orthorhombic Cd₃GeS₃Te in Amm2, No. 38, under biaxial strain of -1.5% in the (001) plane
functional: DFT-HSE06
maximum first-shell Te–neighbour separation r_max: 2.863 Å
out-of-plane strain ε⊥ for the (001) orientation: 2.664 %

trigonal Pt₃ZrTeSe₇ in P3m1, No. 156, at p = 1 GPa
functional: mBEEF
DOS within ~0.4 eV of EF: 0.245 states/eV per atom

tetragonal C₈H₃₂N₄O₁₆P₄ in I-4, No. 82, at p = 4 GPa
functional: SevenNet-l3i5+D3(BJ) (machine-learned potential)
volume: 7.6 Å³/atom

monoclinic Ti₂Ta₂Se₇Te in Pm, No. 6
functional: r2SCAN+D3(BJ)
mean Ti-site bond distance (CN = 6): 2.590 Å

SnS, two-dimensional crystal, keeping the SnSe lattice
functional: DFT-PBEsol
calculated energy gap: 1.39 eV

orthorhombic Pb₂FeTaO₆ in Pmm2, No. 25, uniaxially strained by -1% along [001]
functional: MACE-MPA-0 (machine-learned potential)
remark: not the ground state
volume: 13.5 Å³/atom

Cr6AgSe8 in R-3
functional: PET-OMat-S (machine-learned potential)
stiffness matrix element C44: 36.56 GPa
Poisson's ratio νH in the Hill approximation: 0.281
longitudinal wave velocity of the polycrystalline aggregate: 4.148 km/s
isotropic aggregate VS: 2.291 km/s
Debye characteristic temperature from elastic data: 287.3 K

orthorhombic HfV₂C₂ in Imm2, No. 44
functional: DFT-r2SCAN
DOS within ~0.4 eV of EF: 0.553 states/eV per atom
energy difference ΔE with respect to the Immm ordered configuration: 186.4 meV per atom